First-principles data

rhombohedral SrPdF6 (space group No. 166) | r2SCAN meta-GGA | hole effective mass (harmonic mean over directions) 4.447 m0
Bi2InS4I (space group C2/m) | HLE17 (remark: doubtful) | hole effective mass (harmonic mean over directions) 0.914 m0
Pb2Mg2SSe3 (space group P4mm) | GLLB-SC | hole effective mass (harmonic mean over directions) 0.288 m0
C6Cl8O4 (space group P-1), at 3 GPa | rVV10 (remark: doubtful) | hole effective mass (harmonic mean over directions) 3.327 m0
C6H8I2N2Ni (space group P2/c) | DFT-LDA (remark: doubtful) | hole effective mass (harmonic mean over directions) 3.772 m0
tetragonal CHN, at 2 GPa | MS-PBEl (remark: doubtful) | hole effective mass (harmonic mean over directions) 2.381 m0
InAl3AsSb3 (space group R3m) | DFT-LDA | hole effective mass (harmonic mean over directions) 0.129 m0
tetragonal In2GaPAs2 (space group No. 119) | r2SCAN meta-GGA | hole effective mass (harmonic mean over directions) 0.092 m0 | shear modulus (VRH average) 35.84 GPa | modulus of elasticity (Hill average) 90.88 GPa | C11 119.6 GPa | C12 25.92 GPa
tetragonal KNaMnH6 (space group No. 129) | rMGGAC (remark: doubtful) | hole effective mass (harmonic mean over directions) 2.241 m0
tetragonal Na2ZnSiSe4 (space group No. 82), at 2 GPa | TASK | hole effective mass (harmonic mean over directions) 0.649 m0
triclinic C16H4F10N4 (space group No. 2), at 2 GPa | rev-vdW-DF2 (remark: doubtful) | hole effective mass (harmonic mean over directions) 2.400 m0
Li4Sr4As3P (space group Pm), at 1 GPa | mBJ | hole effective mass (harmonic mean over directions) 0.425 m0
orthorhombic strontium trisulfide (space group No. 41), +1.2% biaxial strain in the (001) plane | vdW-DF3-opt1 | hole effective mass (harmonic mean over directions) 0.742 m0
brookite TiO2 (space group Pbca), +1.5% uniaxial strain along [100] | DFT (PBEsol) | hole effective mass (harmonic mean over directions) 1.519 m0 | total energy per atom referenced to zero strain 1.395 meV atom⁻¹ | uniaxial stress (tension positive) 2.888 GPa [experiment: unstrained TiO2 (anatase, I41/amd): hole mass 0.8 m_e]
cubic Mg6TiS8 (space group No. 225) | r2SCAN+rVV10 | hole effective mass (harmonic mean over directions) 0.655 m0
Rb3KCu2As2 (space group Pm) | HSE06 hybrid DFT (remark: doubtful) | hole effective mass (harmonic mean over directions) 2.237 m0
tetragonal Ag2MoTe4 (space group No. 121) | LMBJ (remark: doubtful: the gap is so narrow that the bands may be inverted) | hole effective mass (harmonic mean over directions) 0.559 m0
tetragonal K3Na2AuO2Te (space group No. 115), -2% biaxial strain in the (001) plane | DFT-LDA | hole effective mass (harmonic mean over directions) 1.145 m0 | total energy per atom referenced to zero strain 4.201 meV atom⁻¹ | average in-plane stress (σxx + σyy)/2 (tensile > 0) -1.412 GPa
AlN (space group F-43m), at 12 GPa | DFT (PBEsol) (remark: doubtful) | hole effective mass (harmonic mean over directions) 0.681 m0
rhombohedral AlInSe3 (space group No. 160) | SG4 | hole effective mass (harmonic mean over directions) 0.562 m0
cubic Pb2ScBiO6 (space group No. 225) | vdW-DF-cx (remark: doubtful) | hole effective mass (harmonic mean over directions) 1.620 m0
monoclinic Pb2Zr3O8 (space group No. 12) | r2SCAN meta-GGA | hole effective mass (harmonic mean over directions) 0.803 m0
rhombohedral C6H18Cr2N12 (space group No. 148), +0.8% uniaxial strain along [1-100] | r2SCAN+rVV10 (remark: doubtful) | hole effective mass (harmonic mean over directions) 6.605 m0
rhombohedral KYS2 (space group No. 166), on the lattice of KLaS2 | DFT (PBEsol) | hole effective mass (harmonic mean over directions) 1.848 m0 | shear modulus (VRH average) 22.26 GPa | modulus of elasticity (Hill average) 52.33 GPa | C11 66.69 GPa | C12 11.38 GPa